Calculated properties

thermal ALD of W on W(110) from W(CO)6, then N2H4, doses: 10 Pa for 2 s then 100 Pa for 10 s, with 5 s purges | a mean-field microkinetic model on rev-vdW-DF2 (worse than guessing on published processes) (remark: this model missed its lab check; the model has no sink for the precursor's carbon, so any that stays limits growth; saturation is unsure, as dense layers rebuild the surface; no growth of W; that may be false, as this functional puts deposition too far uphill) | net W GPC at 400 °C: 0.00 atoms/nm²
reaction Rh(CH2CHCCH2)(Cp)* → Rh(Cp)* + CH2CHCCH2* on Rh(211) | harmonic transition-state theory on RPBE//rev-vdW-DF2 (remark: an adsorbate's ring lies on the surface, and has nearly left its metal) | log₁₀(k_−1/s⁻¹), reverse step, per site with θ = 1 for each reacting adsorbate, T = 300 °C: 11.2
Ir(111), with a quarter layer of O in fcc hollows (2×2), band of the skeletal bend at C bonded to three C and Pt (mixed with the Pt-C stretch of CH bonded to two C, Ir and Pt; the lower in wavenumber of 2 such; one mode per cell) at the reacting site after the step Pt(MeCp)Me3 → C9H15Pt* + H* (Pt(MeCp)Me3 dissociates at a C-H bond of the ring's methyl), 1.0 nm² cell | r2SCAN+rVV10 (remark: such values missed their lab check in r2SCAN+rVV10; the product may have lower forms) | harmonic vibrational wavenumber ν̃: 378 cm⁻¹ | harmonic vibrational frequency upon H-to-D isotopic substitution: 363 cm⁻¹
CNH adsorbed on Al/Cu-terminated η2-CuAl(001) (axes b < c < a) | RPBE//rev-vdW-DF2 (remark: the same calculation in rev-vdW-DF2 missed its lab check) | E_f [CH₄(g)/NH₃(g)/H₂(g) reference]: 2.96 eV
reactant complex of the gas-phase ligand exchange Ir(EtCp)(CO)2 + Al(CH3)3 → Ir(CH3)(CO)2 + Al(EtCp)(CH3)2, singlet spin state | PW6B95-D3(BJ)//ωB97X-D3(BJ) (remark: not checked against measurements) | H − H(separated reactants) at 298 K: -68.1 kJ mol⁻¹
entrance-channel complex of the gas-phase Ta(CH₃)₃Cl₂ + HCOOH → Ta(HCOO)(CH₃)₃Cl + HCl protolysis, singlet spin state | PBE0-D3(BJ)//ωB97X-D3(BJ) (remark: not checked against measurements) | H − H(separated reactants) at 298 K: -32.7 kJ mol⁻¹
a-In–Ga–Zn–O with cation ratio In:Ga:Zn = 1:3:6, 14 O atoms (those within 4 Å of the defect) at an O vacancy holding two H (charge 0; as two H on metals; the missing O was bonded to 3 In and 1 Zn; nearest metals Zn at 2.3 Å, In at 2.3 Å, In at 2.4 Å, In at 2.5 Å and In at 3.0 Å) | DFT (r2SCAN) (remark: not checked against measurements; a learned potential made the glass) | average initial-state O 1s core-level binding energy shift relative to the same atoms in the defect-free structure: 0.00 eV
doubly H-occupied O vacancy in amorphous indium gallium oxide (In/Ga = 1/5) | HSE06 (relaxed in HSE06) (remark: a learned potential made the glass; not checked against measurements; the RPA puts such levels lower in energy) | σ[ε(+2/0)], site-to-site: 0.21 eV | standard deviation of the (+2/0) charge transition level over sites, after any downhill hop in each charge state: 0.24 eV
tetragonal (P42/nmc) ZrO2 with Ca on 6.25% of the cation sites and Ta on 12.5% of the cation sites, stress-free, one quasi-random Zr26Ta4Ca2O64 cell | r2SCAN+rVV10 | effective coordination number around O: 3.2 | mean bond length around O: 2.132 Å
hafnium mononitride in Fm3̄m, I bound to the Hf vacancy, I coordinated by 6 N and 12 Hf | DFT (r2SCAN) | partial charge on iodine from Bader analysis: -0.61 e | QTAIM atomic basin volume of I: 21.4 Å3
Pca2₁ ZrO₂ with an uncompensated oxygen-vacancy concentration of 3.12% of the O sublattice, film normal (001), +2% biaxial strain, Zr₃₂O₆₂ supercell, collective polarization reversal through Pbcm (No. 57), oxygen crossing the cation planes | DFT-PBEsol (remark: the same calculation in r2SCAN+rVV10 missed its lab check; real films switch at far lower fields) | theoretical intrinsic coercivity from the steepest slope of the polarization-reversal path, forward: 11.7 MV/cm | intrinsic coercive field from the maximum slope of the switching path, backward: 11.6 MV/cm
Ag diffusion along the coincidence interface of Cu(111) with N-terminated WC-type TaN(0001), periodic interface cell with 4:3 surface cells, 30° between the lattices, TaN strain -0.6% × -0.6% | DFT (r2SCAN) (remark: this method missed its lab check; an idealized interface) | substitutional Ag energy relative to the most stable Ag site there: 0.00 eV | ΔE(Ag_Cu–V_Cu) vs. the lowest-energy Ag configuration there: 0.26 eV
Si(111) slab with every first-layer Si terminated by a single CH₃, O atom (in HO2Ru; bonded to Ru, and to 2 Si of the surface) of reacted RuO4 (split into HORu (with H from the slab, on C) and 3 × O (on Si)), coverage 0.87 × 10¹⁴ cm⁻² | r2SCAN+rVV10 (remark: other products may be lower) | bond distance R(O–Ru): 2.17 Å | shortest O–Si_surf bond distance: 1.68 Å | longest O–Si(surf) bond length: 1.70 Å | height above the topmost non-hydrogen atom of the adsorbate-free surface: -1.6 Å
monoclinic zirconium oxide in P2₁/c, native oxygen interstitial neighboring silicon replacing zirconium (Oᵢ–Si_Zr), charge +1, spin 1/2, about C1 symmetry, nucleus: Zr with 7 O at 2.06 to 2.25 Å, 3.01 Å from the atom with the most spin | hybrid DFT (HSE06) (remark: the sign means little, as η is near 1) | CQ(⁹¹Zr): -25.3 MHz | electric field gradient asymmetry parameter: 0.95
gaseous CoH, name: cobalt monohydride | binary-encounter-Bethe (BEB) theory on G0W0 levels//ωB97X-D3(BJ) (remark: not checked against measurements) | total electron impact ionisation cross-section at 50 eV: 4.52 Å² | total electron impact ionisation cross-section at 70 eV: 4.87 Å² | total electron impact ionisation cross-section at 100 eV: 5.00 Å² | total electron impact ionisation cross-section at 200 eV: 4.54 Å² | total electron impact ionisation cross-section at 500 eV: 3.10 Å² | total electron impact ionisation cross-section at 1000 eV: 2.02 Å²
Br₂-induced oxidation in water of the Zn–Se linkage in a Zn(OH)(H₂O)₂–SeH cluster representing ZnSe, 3 additional explicit water molecules, 1 M etchant, stepwise oxidation | PBE0-D3(BJ)/SMD//B3LYP-D4 (remark: this method missed its lab check; in ωB97M-V/SMD it lies below a neighboring minimum, so is no barrier from that side; includes the metal's uptake of water; the metal may hold too few waters) | Gibbs energy of the second transition state relative to the separated reactants (Zn-Se breaks and Br-Br breaks, 25 °C): -55.4 kJ/mol
bare α-quartz SiO2(0001), closed by siloxane bridges, reaction H2 → H* + H* (dissociative adsorption), 1.44 nm² cell | HSE06-D3(BJ)//r2SCAN+rVV10 (remark: not checked against measurements; another bond may react more easily; may be largely strain) | E(product) − E(separated reactants): 2.37 eV
copper in Fm3̄m, Ni_Cu–P_Cu defect pair, 108-site supercell, pair separation 2.29 Å, lattice-site separation 2.53 Å, 4 common host neighbors | PBEsol on rescaled r2SCAN geometries (remark: the same calculation in r2SCAN missed its lab check on indium's pairs in Cu and Ag) | binding energy (positive for attraction): 0.147 eV
rhenium in P6₃/mmc | RPBE on rescaled r2SCAN geometries (remark: not checked against measurements) | area-normalised bulk conductance in the ballistic limit ([0001] direction, 300 K): 1.49 ×10¹⁵ S/m²
polar orthorhombic (Pca21) Hf0.5Zr0.5O2 with Ba on 3.12% of the cation sites and compensating vacancies on 1.56% of the O sites, (111) film at -1% biaxial strain, one quasi-random Zr16Hf15BaO63 cell, uniform polarization reversal with the polar and spacer layers swapping roles | HSE06 on r2SCAN+rVV10 geometries | computed band gap (at the transition state): 5.5 eV
interstitial H near the interface of Al2O3 on cation-terminated In0.5Ga0.5As(001), 5.1 Å into the amorphous Al2O3 from interface 1, the upper cation-terminated (001) face of In0.5Ga0.5As against Al2O3, bonded to 1 O at charge +1, bonded to 2 Al at charge -1 | hybrid DFT (HSE06) (remark: one site in one model) | total spin moment in charge state -1: 0.00 μB | shortest bond distance from the H atom, to a neighbouring Al, charge state -1: 1.686 Å | IAO partial charge on H (charge state -1): -0.26 e
silicon adatom on a single layer of MoSi₂N₄ in vacuum, with no substrate | hybrid DFT (HSE06) (remark: such values missed their lab check) | donor level (+/0) above Ev: 0.77 eV | donor level (+/0) below Ec: 1.52 eV | charge-state transition energy E(+1/0) on the absolute vacuum scale: -5.03 eV | acceptor level (0/−) above Ev: 2.38 eV | acceptor level (0/−) below Ec: -0.10 eV | charge-state transition energy E(0/-1) on the absolute vacuum scale: -3.41 eV
gas-phase reaction SiH(CH₃)₃ + SiH₃N(CH₃)₂ → SiH(CH₃)₂(N(CH₃)₂) + SiH₃CH₃ | ωB97X-D3(BJ) | d(Si-C) for the reacting bond of reactant 1: 1.87 Å | BO_Mayer(Si–C) of the reacting bond in reactant 1: 1.11 | Hirshfeld atomic charge on silicon in reactant 1: 0.36 e | Si–N bond length (reacting bond, second reactant): 1.72 Å | BO_Mayer(Si–N) of the reacting bond in reactant 2: 1.11 | Hirshfeld atomic charge q(Si) in the second reactant: 0.34 e
CuAl2 in I4/mcm, Mn-C pair (Mn on Cu's site and interstitial C), θ phase structure, 96-site supercell, 2.15 Å apart, sharing 2 host neighbours, C beside 4 Al | DFT (r2SCAN) | nearest C–Al separation: 1.95 Å